First-principles data

We ran ωB97X-D3(BJ) on the complexed product pair [WF5···SiF(NH2)3] from the reaction of WF6 with Si(NH2)3 in the gas phase (doublet; second reactant: a molecular model of a K centre, which is a threefold Si with an unpaired electron; surface modeled: silicon nitride) and found that its W–F distance (bond broken in the reaction) is 3.78 Å, its MBO of the W–F bond that breaks in the reaction is 0.00, its r_Si–F (bond formed during the reaction) is 1.59 Å and its Mayer bond order of the new Si–F bond made by the reaction is 1.16.
We ran LDA on wurtzite GaN doped with 25% Sc on the cation sites ((0001) thin film under -1% biaxial strain, one quasirandom Ga36Sc12N48 supercell, monodomain state) (remark: not checked against measurements) and found that its C11 is 313 GPa, its C12 is 156 GPa, its C13 is 130 GPa, its C33 is 293 GPa and its C44 is 75 GPa.
We ran ωB97M-V//ωB97X-D3(BJ) on gaseous ZnF(NH2) (name: amidofluorozinc) and found that its nitrogen 2p content of the orbital vacated by vertical electron removal is 91 % and its RMS radius of the orbital vacated by vertical ionization is 1.2 Å.
We ran HSE06 band edges on the r2SCAN+rVV10 line-up on a shorted capacitor of polar (Pca21) Hf0.5Zr0.5O2 (111) between Ru(0001) electrodes (6 cation planes thick, ordered alloy, hcp Ru strained to fit the film, abrupt single-domain model, polarization counted from cubic fluorite, with 1/2 O added for each outermost cation at its top interface, polarized away from the top interface) (remark: this method missed its lab check) and found that its electron Schottky barrier height with polarization pointing away from the interface is 2.75 eV, its Schottky barrier for electrons Φ_Bn (P toward the contact) is 2.49 eV, its hole SBH at the interface on the tail side of the polarization vector is 2.98 eV and its hole barrier height for polarization directed toward the interface is 3.25 eV.
We ran ωB97M-V//ωB97X-D3(BJ) on cleavage of the TiCl2–O bond in gas-phase TiOCl2 (remark: not checked against measurements; unsure, as CCSD(T) disagrees) and found that its energy required to break the bond at T = 0 K is 6.27 eV.
We ran HSE06 on a Si vacancy with added 4 H near the interface of SiO2 on the polar faces of 4H-SiC (3.2 Å into the 4H-SiC from interface 1, the Si face, (0001), of 4H-SiC against SiO2) (remark: one site in one model; not checked against measurements) and found that its binding energy (positive if bound) relative to 4 separate atoms of interstitial H 7.0 Å into the 4H-SiC (Fermi level at the CBM of 4H-SiC) is 8.26 eV.
We ran RPBE//rev-vdW-DF2 on N(CH3)3 adsorbed on Rh(111) with a precoverage of 11.9 AlF nm⁻² (1.01 nm² surface supercell) (remark: the same calculation in rev-vdW-DF2 missed its lab check on clean surfaces; the search may have missed a lower arrangement of the layer; it binds differently on the clean surface) and found that its shift in adsorption energy vs. the clean surface (positive if weaker) is 0.21 eV.
We ran r2SCAN+rVV10 on the reaction H(g) → H(surface) on initially bare TiN(100), after adsorbing 16.8 H per nm² (0.71 nm² cell) (remark: not checked against measurements; a rebuilt layer, which a real surface needn't reach) and found that its mean ΔE_rxn from zero up to this coverage is -2.33 eV.